Calculated properties

| Crystal | Space group | System | Functional | Remark | Result | measured |
|---|---|---|---|---|---|---|
| slab model of the monoclinic HfO2 (001) surface (P21/c, free-standing, 6 cation layers) | - | 2×1 cell, bare, doped with 1 N for O and 1 F for O per 53 Å² cell, dopants in the second cation layer | PBEsol on r2SCAN+rVV10 geometries | not checked against measurements | energy of solution of N from HF and NH3, releasing H2O 1.796 eV per N; ΔE_vac(doped) − ΔE_vac(undoped) with ΔE_vac taken as dopant-side face minus far face -0.39 eV | - |
| non-crystalline In–Ga–Zn oxide with [In]:[Ga]:[Zn] = 10:1:1 | - | In atom (bonded to 6 O; 2.95 Å from the defect) at interstitial H (charge +1; as a hydroxyl; nearest metals In at 2.8 Å, In at 2.9 Å, In at 2.9 Å, In at 3.0 Å and In at 3.0 Å) | LAK on r2SCAN geometries | such values missed their lab check, which had only other elements; a learned potential made the glass; includes a lasting rearrangement of the glass | QCC C_Q for In-115 117 MHz | - |
| gas-phase dissociation MoF5(hmds) → MoF4(hmds) + F | - | hmds: bis(trimethylsilyl)amido | B2GP-PLYP-D3(BJ)//ωB97X-D3(BJ) | not checked against measurements | BDE(0 K) 3.44 eV | - |
| amorphous ternary oxide containing indium and gallium in a mole ratio of 1 to 5 | - | O atom (bonded to 3 Ga; 2.98 Å from the defect) at interstitial H (charge -1; as a hydroxyl; nearest metals Ga at 2.4 Å, Ga at 2.7 Å, In at 2.7 Å, Ga at 2.8 Å and In at 3.2 Å) | HSE06 on r2SCAN geometries | such values missed their lab check; a learned potential made the glass; it may ionize in a larger cell; metals trap two of the electrons, and in HSE06 such forms are almost never as stable as charge +1 | nuclear quadrupole coupling constant C_Q of ¹⁷O 4.34 MHz | - |
| zinc-blende ZnSe | F-43m | In on Zn's site next to Li on Zn's site, charge 0 | DFT (r2SCAN) | such values missed their lab check, which had only other elements | initial-state Se 3d core-level binding energy shift relative to the pristine crystal for an atom 1.5 Å from the defect center -0.04 eV; initial-state EB(defective) − EB(pristine) for Se 3d, averaged over 2 atoms 3.2 Å from the defect center -0.51 eV; initial-state EB(defective) − EB(pristine) for Se 3d, averaged over 2 atoms 3.3 Å from the defect center 0.35 eV; initial-state Se 3d core-level binding energy shift relative to the pristine crystal for an atom 4.2 Å from the defect center -0.59 eV; initial-state Se 3d core-level binding energy shift relative to the pristine crystal for an atom 4.4 Å from the defect center 0.40 eV; initial-state EB(defective) − EB(pristine) for Zn 2p, averaged over 2 atoms 4.5 Å from the defect center -0.13 eV | - |
| rhombohedral perovskite lanthanum aluminate | - | vacancy–Mg complex (VO–MgAl), charge -1, atom: Mg with 5 O at 1.98 to 2.01 Å, part of the defect | HSE06 ΔSCF on r2SCAN geometries | such values missed their lab check, which had only other elements; the frozen core may make Mg's shifts 10 to 20% too large | Mg 2p core-level binding energy shift relative to substitutional Mg on the Al site in charge state -1 -0.12 eV | - |
| amorphous ternary oxide containing gallium and zinc in a mole ratio of 1 to 2 | - | O atom (bonded to 2 Ga and 1 Zn at 1.81 to 1.97 Å), sample 3, generated by quenching, no defect introduced | DFT (r2SCAN) | such values missed their lab check; a learned potential made the glass; the sign means little, as η is near 1 | nuclear quadrupole coupling constant C_Q of ¹⁷O -5.17 MHz; quadrupolar asymmetry parameter ηQ 0.90 | - |
| beta-silicon nitride | - | Ir at an interstitial site (Ir_i), charge +3, atom: N with 3 Si at 1.78 to 1.82 Å and 1 Ir at 2.27 Å, 2.3 Å from the defect | r2SCAN ΔSCF | such values missed their lab check | ΔEB(N 1s) relative to the same site in the perfect lattice 2.49 eV; N 1s core-level shift with respect to the site-averaged pristine bulk value 2.59 eV; N 1s initial-state CLS vs. the equivalent site in defect-free bulk 3.06 eV; final-state term of the N 1s CLS (referenced to the equivalent site in the defect-free bulk) -0.57 eV | - |
| Rh(111)-supported Ta6 cluster | - | most stable cluster geometry obtained, surface reaction not included | RPBE | the same calculation in r2SCAN+rVV10 missed its lab check; a larger cell may hold a lower, longer shape | energy gain per atom on clustering of isolated adatoms (positive if clustering is favorable) -0.20 eV; E_(N−1) + E1 − EN (adsorbed clusters and isolated adatom) -0.03 eV; formation energy per atom with respect to bulk metal 0.41 eV; average binding energy per atom of the supported cluster, free-atom reference (positive = bound) 7.06 eV; energy cost of dividing into two surface-bound clusters with 4 and 2 atoms 0.21 eV; energy cost of dividing into two surface-bound clusters with 3 and 3 atoms 0.49 eV | - |
| clean Mo(110) | - | surface Mo atom (bonded to 10 Mo, and to Br of the adsorbate; level with the adsorbate-free surface's top heavy atom; one of 3 alike) beside adsorbed atomic Br, adsorption density 0.89 nm⁻² | r2SCAN on r2SCAN+rVV10 geometries | - | Bader atomic charge q(Mo) in the electronic ground state 0.09 e; final-state partial charge on Mo from Bader analysis, including the charge of the core hole -0.34 e | - |
| gas-phase ion-pair formation e⁻ + Fe(CO)4(NCMe) → Fe(CO)3(NCMe)⁻ (rearranged) + CO⁺ + e⁻ | - | NCMe: acetonitrile | ωB97M-V//ωB97X-D3(BJ) | not checked against measurements; the double hybrid and the other functionals disagree | 0 K thermochemical threshold energy 13.72 eV | - |
| a Ga dangling bond (backed by three N) with Mg in place of the Ga near the interface of Si3N4 on the polar faces of GaN | - | 0.6 Å into the GaN from interface 1, the Ga face, (0001), of GaN against Si3N4 | hybrid DFT (HSE06) | one site in one model; the defect moves or rebonds away from this site | net spin magnetic moment in charge state -2 0.00 μ_B; nearest-neighbor distance of the Mg atom, to N, charge state -2 2.031 Å; IAO charge of the Mg atom, charge state -2 1.56 e | - |
| amorphous In-Ga-Zn oxide (In:Ga:Zn = 2:1:1) | - | O atom (bonded to 3 In and 1 Zn; 3.43 Å from the defect) at an O vacancy holding one H (charge +1; as H on metal; the missing O was bonded to 1 In and 2 Ga; nearest metals Ga at 1.7 Å, Ga at 2.2 Å, In at 2.3 Å, In at 3.0 Å and Zn at 3.4 Å) | DFT (r2SCAN) | not checked against measurements; a learned potential made the glass; without the cell's charged background, about 0.2 eV higher per unit of positive charge; with the core hole its sign may differ | ΔEB(O 1s, initial state) with respect to the pristine-film O average 0.01 eV; initial-state O 1s core-level binding energy shift relative to the same atom in the defect-free structure 0.02 eV | - |
| amorphous ternary oxide containing indium and gallium in a mole ratio of 3 to 1 | - | In atom (with a share of the trapped electrons; neighbours O at 2.10, 2.15 and 2.21 Å; nearest metal In at 3.07 Å; 2.59 Å from the defect) at interstitial H (charge -1; as a hydroxyl; nearest metals In at 2.6 Å, In at 2.6 Å, In at 2.9 Å, In at 3.2 Å and In at 3.5 Å) | DFT (r2SCAN) | such values missed their lab check, which had only other elements; a learned potential made the glass; metals trap two of the electrons, and in HSE06 such forms are almost never as stable as charge +1; the sign means little, as η is near 1 | QCC C_Q for In-115 -236 MHz; quadrupolar asymmetry parameter ηQ 0.92 | - |
| fluorinated β-Ga2O3(010), with 2.9 terminal F and 8.7 bridging F per nm² | - | etch step *GaF2 + *O + HF(g) + H2O(g) → *GaF2-F + *O-H + H2O(g) (HF splitting its H-F bond over GaF2 and O, with H2O as the proton's relay), at a site with one Ga that starts bonded to F at 1.75, F at 1.99, O at 1.87, O at 1.87 and O at 2.05 Å, 1.37 nm² cell | RPBE//r2SCAN+rVV10 | not checked against measurements; the product is barely a minimum; the surface is metastable, as it has a lower form | ΔE_rxn from isolated reactants to adsorbed products (before desorption) -0.18 eV; E_des of the gaseous product 0.26 eV | - |
| O vacancy with added H near the interface of amorphous Al2O3 on SnO(001) | - | 1.1 Å into the a-Al2O3 from interface 1 | HSE06+D3(BJ) | one site in one model; shallow levels aren't counted; a nearby site is lower; a lower state of another sort isn't counted | sole stable charge state within the SnO band gap 1 e | - |
| Cl-terminated Si(100)-(2×1) (one Cl per dimer atom) | - | O atom (in C4H12O4Ti; bonded to C and Ti, and to Si of the surface) of reacted Ti(OMe)4 (turned into C4H12ClO4Ti (with Cl from the slab, on Si)), adsorption density 0.85 nm⁻² | HSE06 ΔSCF on r2SCAN+rVV10 geometries | not checked against measurements; other products may be lower | core-level O 1s binding-energy shift (relative to O bonded to C and Ti in gaseous Ti(OMe)4) 0.91 eV | - |
| adsorbed SiHCl3 → adsorbed SiHCl2 + adsorbed Cl on Ni/Si-terminated NiSi(111) bearing 1.3 iPr-amd ligands per nm² | - | 1.54 nm² cell, iPr-amd: N,N'-diisopropylacetamidinate | r2SCAN+rVV10//rev-vdW-DF2 | the same calculation in rev-vdW-DF2 missed its lab check on clean surfaces' barriers; a lower path, on which other bonds change too, may exist | activation energy from the adsorbed reactant 1.36 eV; reverse activation barrier from the separately adsorbed products 2.87 eV; apparent activation energy relative to the gas-phase reactant 0.85 eV | - |
| amorphous Si2N2O with 1.7 NH2, 3.4 OH and 3.4 NH per nm² | - | reaction NH2* + N2H4 → NHNH2* + NH3 (surface group's replacement), 1.18 nm² supercell | HSE06-D3(BJ)//r2SCAN+rVV10 | not checked against measurements; its edge-sharing tetrahedra may be unusually reactive; one patch of a glass that a learned potential made | ΔE‡ relative to the adsorbed reactants 1.54 eV; ΔETS (vs. separated reactants) 0.58 eV; Ea,rev (from adsorbed products) 1.16 eV | - |
| Ru(CO)5* → Ru(CO)4* + CO* on Ru(0001) precovered with 10.1 O atoms/nm² | - | surface cell area 1.59 nm² | r2SCAN+rVV10//rev-vdW-DF2 | the same calculation in rev-vdW-DF2 missed its lab check on clean surfaces' barriers; an adsorbed state may be short-lived; the top lies below the separated reactants or products | activation energy from the adsorbed reactant -0.06 eV | - |
| W | Im-3m | (901) surface, unreconstructed, vicinal to (100) | r2SCAN+rVV10 on rescaled PBEsol geometries | not checked against measurements | work function 4.17 eV | W (Im-3m): work function 4.5 eV (bulk metal) |
| zinc-blende ZnS | F-43m | Pb on Zn's site, in its lowest form at each charge | DD-r2SCAN | not checked against measurements | (2+/+) defect level above the top of the valence band 0.81 eV; pressure dependence of the (+2/+1) level above EV, d(ET − EV)/dP -2 meV/GPa; pressure derivative of the (+2/+1) level depth below the conduction-band minimum 63 meV/GPa | - |
| Co(CO)2(NO)* dissociation into Co(CO)(NO)* and CO* on the Co/Si-terminated CoSi2(110) surface | - | - | r2SCAN+rVV10//rev-vdW-DF2 | this method puts whole depositions too far uphill | reaction energy E_rxn, non-interacting separate adsorbates -0.52 eV | - |
| α-AlF3(01-12) (CN = 5 site) | - | ligand transfer F* + SiCl3(CH3) → Cl* + SiFCl2(CH3), which hands Cl to a top Al atom (originally bonded to 5 F), 1.92 nm² surface cell | ωB97M-V//r2SCAN+rVV10 | r2SCAN+rVV10 missed its lab check on barriers; a more strongly bound state lies off this path; the ligand ends on another atom | overall activation energy with desorption included, taken as the largest climb from any state to a later one 0.65 eV | - |